First-principles data

alpha-quartz SiO2 [P3221, #154], O vacancy (V_O), net magnetization 1 μB (q = +1), 0 μB (q = 0), metastable geometry for q = +1; DD-r2SCAN (remark: one charge is never the lowest (negative U); such values missed their lab check); reorganization energy in charge state +1, from the optimized geometry of charge state 0 2.03 eV; Huang–Rhys factor S for relaxation in charge state +1 from the geometry of charge state 0 48; effective phonon energy at charge +1, +1/0 configuration coordinate 37 meV; reorganization energy in charge state 0, from the optimized geometry of charge state +1 2.49 eV; Huang–Rhys factor S for relaxation in charge state 0 from the geometry of charge state +1 42; effective phonon energy at charge 0, +1/0 configuration coordinate 55 meV
β-Ga2O3, Cr atom occupying a Ga lattice site (Cr_Ga), Ga site with 4 O ligands, mean bond length 1.84 Å, net spin moment 1 μB when the charge is +2 and 2 μB when it is +1, metastable geometry at charge +1; HSE06 hybrid DFT (remark: such values missed their lab check); reorganization energy in charge state +2, from the optimized geometry of charge state +1 1.13 eV; Huang–Rhys factor S for relaxation in charge state +2 from the geometry of charge state +1 22; effective phonon energy at charge +2, +2/+1 configuration coordinate 46 meV; reorganization energy in charge state +1, from the optimized geometry of charge state +2 1.22 eV; Huang–Rhys factor S for relaxation in charge state +1 from the geometry of charge state +2 24; effective phonon energy at charge +1, +2/+1 configuration coordinate 47 meV
Si, B interstitial defect (B_i), N↑ − N↓ equivalent to 1 μB at q = 0 and 0 μB at q = -1; HISS (remark: one charge is never the lowest (negative U); such values missed their lab check); reorganization energy in charge state 0, from the optimized geometry of charge state -1 0.29 eV; Huang–Rhys factor S for relaxation in charge state 0 from the geometry of charge state -1 13; effective phonon energy at charge 0, 0/-1 configuration coordinate 23 meV; reorganization energy in charge state -1, from the optimized geometry of charge state 0 0.27 eV; Huang–Rhys factor S for relaxation in charge state -1 from the geometry of charge state 0 12; effective phonon energy at charge -1, 0/-1 configuration coordinate 22 meV
m-HfO2, Ni atom occupying a Hf lattice site (Ni_Hf), N↑ − N↓ equivalent to 2 μB at q = 0 and 1 μB at q = -1; r2SCAN meta-GGA (remark: the spin is unsure; from an extrapolated curve; such values missed their lab check); reorganization energy in charge state 0, from the optimized geometry of charge state -1 0.75 eV; Huang–Rhys factor S for relaxation in charge state 0 from the geometry of charge state -1 23
wurtzite GaN [P63mc], interstitial W, net spin 0 μB at charge +4 and 1 μB at charge +3, in a metastable form at charge +3; r2SCAN meta-GGA (remark: such values missed their lab check); reorganization energy in charge state +4, from the optimized geometry of charge state +3 0.83 eV; Huang–Rhys factor S for relaxation in charge state +4 from the geometry of charge state +3 33; effective phonon energy at charge +4, +4/+3 configuration coordinate 22 meV; reorganization energy in charge state +3, from the optimized geometry of charge state +4 0.83 eV; Huang–Rhys factor S for relaxation in charge state +3 from the geometry of charge state +4 34; effective phonon energy at charge +3, +4/+3 configuration coordinate 21 meV
4H-SiC [P63mc], O on C's site next to a vacancy of Si, on the hexagonal site of C and the quasi-cubic site of Si, net spin 1 μB at charge +1 and 2 μB at charge 0; r2SCAN meta-GGA (remark: may be a broken-symmetry spin state; such values missed their lab check); reorganization energy in charge state +1, from the optimized geometry of charge state 0 0.24 eV; Huang–Rhys factor S for relaxation in charge state +1 from the geometry of charge state 0 3.4; effective phonon energy at charge +1, +1/0 configuration coordinate 57 meV; reorganization energy in charge state 0, from the optimized geometry of charge state +1 0.24 eV; Huang–Rhys factor S for relaxation in charge state 0 from the geometry of charge state +1 3.5; effective phonon energy at charge 0, +1/0 configuration coordinate 57 meV
beta-Si3N4 [P63/m], Ti on Si's site, net spin 0 μB at charge 0 and 1 μB at charge -1; HSE06 hybrid DFT (remark: such values missed their lab check); reorganization energy in charge state 0, from the optimized geometry of charge state -1 0.78 eV; Huang–Rhys factor S for relaxation in charge state 0 from the geometry of charge state -1 10; effective phonon energy at charge 0, 0/-1 configuration coordinate 67 meV; reorganization energy in charge state -1, from the optimized geometry of charge state 0 0.76 eV; Huang–Rhys factor S for relaxation in charge state -1 from the geometry of charge state 0 10; effective phonon energy at charge -1, 0/-1 configuration coordinate 64 meV
InGaZnO4 [P2/m], Sb on Ga's site, with its cations ordered, net spin 0 μB at charge +2 and 1 μB at charge +1; r2SCAN meta-GGA (remark: one charge is never the lowest (negative U); from an extrapolated curve; such values missed their lab check); reorganization energy in charge state +1, from the optimized geometry of charge state +2 0.72 eV; Huang–Rhys factor S for relaxation in charge state +1 from the geometry of charge state +2 25